Computed values

When Ga₄In₃P₆As (R3m) (+2% (0001) biaxial strain) is calculated with DFT-r2SCAN, the volume is 23.7 Å^3/atom.